Q: What does PBEsol+D3 give for MgCdZnSe3(010) surface (Imm2, orthorhombic) (6.2 Å thick) (remark: doubtful: it includes the strain energy of another functional's geometry)?
A: The specific surface energy is 0.7 J m-2.